thermal ALD of RuAl on Al-terminated RuAl(100) from RuCp2, then Al(CH3)3, doses: 10 Pa for 2 s then 100 Pa for 10 s, with 5 s purges / a mean-field microkinetic model on optB88-vdW//rev-vdW-DF2 (worse than guessing on published processes) (remark: this model missed its lab check; the model has no sink for the precursor's carbon, so any that stays limits growth; no growth of RuAl, with solid C favoured; that may be false, as this functional puts deposition too far uphill) / net Al growth per cycle (100 °C) 0.00 atoms/nm² / net Ru growth per cycle (100 °C) 0.00 atoms/nm²
thermal ALD of RhAl on Al/Rh-terminated RhAl(110) from RhCl3, then Al(N(CH3)2)3, then H2, doses: 10 Pa for 2 s then 100 Pa for 10 s then 100 Pa for 10 s, with 5 s purges / a mean-field microkinetic model on r²SCAN+rVV10//rev-vdW-DF2 (worse than guessing on published processes) (remark: this model missed its lab check; growth from the precursor alone may be false; saturation is unsure, as dense layers rebuild the surface; unlimited, CVD-like growth from an endless supply of gas, off the film's composition) / net Al growth per cycle (400 °C) 760 atoms/nm² / net Rh growth per cycle (400 °C) 290 atoms/nm²
TiF4/purge/Al(CH3)3/purge/H2/purge thermal ALD cycle for TiAl on γ-TiAl(110) (Al-terminated), doses: 10 Pa for 2 s then 100 Pa for 10 s then 100 Pa for 10 s, with 5 s purges / a mean-field microkinetic model on r²SCAN+rVV10//rev-vdW-DF2 (worse than guessing on published processes) (remark: this model missed its lab check; saturation is unsure, as dense layers rebuild the surface; the slab's lower magnetic state isn't used; no growth of TiAl, with solid C favoured; that may be false, as this functional puts deposition too far uphill; not yet steady) / net Al growth per cycle (300 °C) 0.0066 atoms/nm² / net Ti growth per cycle (300 °C) 0.00 atoms/nm²
thermal ALD of CuAl2 on Al-terminated θ-CuAl2(001) from [CuI]3, then Al(C2H5)3, doses: 10 Pa for 2 s then 100 Pa for 10 s, with 5 s purges / a mean-field microkinetic model on RPBE//rev-vdW-DF2 (worse than guessing on published processes) (remark: this model missed its lab check; growth from the precursor alone may be false; saturation is unsure, as dense layers rebuild the surface; self-limited growth, off the film's composition) / net Al growth per cycle (100 °C) 0.00 atoms/nm² / net Cu growth per cycle (100 °C) 0.32 atoms/nm²
thermal ALD of CoAl on Al/Co-terminated CoAl(110) from Co(iPr-amd)2, then AlI3, then H2, doses: 10 Pa for 2 s then 100 Pa for 10 s then 100 Pa for 10 s, with 5 s purges, iPr-amd: N,N'-diisopropylacetamidinate / a mean-field microkinetic model on rev-vdW-DF2 (worse than guessing on published processes) (remark: this model missed its lab check; the precursor already loosens a ligand as it lands; the model has no sink for the precursor's carbon, so any that stays limits growth; by-products leave only because the model's crowding weakens their binding; self-limited growth, with solid AlN favoured) / net Al growth per cycle (400 °C) 0.45 atoms/nm² / net Co growth per cycle (400 °C) 0.45 atoms/nm²
Al3Ti growth on the Al-terminated Al3Ti(110) surface by thermal ALD with sequential pulses of Ti(N(CH3)2)4 and then Al(C2H5)3, doses: 10 Pa for 2 s then 100 Pa for 10 s, with 5 s purges / a mean-field microkinetic model on rev-vdW-DF2 (worse than guessing on published processes) (remark: this model missed its lab check; the model has no sink for the precursor's carbon, so any that stays limits growth; saturation is unsure, as dense layers rebuild the surface; no growth of Al3Ti, with solid TiC favoured; that may be false, as this functional puts deposition too far uphill) / net Al growth per cycle (100 °C) 0.00 atoms/nm² / net Ti growth per cycle (100 °C) 0.00 atoms/nm² / net Al growth per cycle (200 °C) 0.00 atoms/nm² / net Ti growth per cycle (200 °C) 0.00 atoms/nm²
three-step thermal ALD of NiAl with Ni(CH2CHCH2)2, AlI3 and H2 pulses, in that order, on NiAl(110) with mixed Al–Ni termination, doses: 10 Pa for 2 s then 100 Pa for 10 s then 100 Pa for 10 s, with 5 s purges / a mean-field microkinetic model on optB88-vdW//rev-vdW-DF2 (worse than guessing on published processes) (remark: this model missed its lab check; growth from the precursor alone may be false; the model has no sink for the precursor's carbon, so any that stays limits growth; self-limited growth, off the film's composition, with solid C favoured; not yet steady) / net Al growth per cycle (200 °C) 0.040 atoms/nm² / net Ni growth per cycle (200 °C) 0.23 atoms/nm²
thermal ALD of Al3Sc on Al/Sc-terminated Al3Sc(111) from Sc(N(CH3)2)3, then Al(CH3)3, doses: 10 Pa for 2 s then 100 Pa for 10 s, with 5 s purges / a mean-field microkinetic model on r²SCAN+rVV10//rev-vdW-DF2 (worse than guessing on published processes) (remark: this model missed its lab check; growth from the precursor alone may be false; the model has no sink for the precursor's carbon, so any that stays limits growth; saturation is unsure, as dense layers rebuild the surface; no growth of Al3Sc, with solid C favoured; that may be false, as this functional puts deposition too far uphill; the co-reactant alone keeps depositing its own metal) / net Al growth per cycle (300 °C) 0.80 atoms/nm² / net Sc growth per cycle (300 °C) 0.00 atoms/nm²